## BaAgBi (P-6m2), at the lattice parameters of BaAgSb
HSE06 results
calculated band gap: 0.0 eV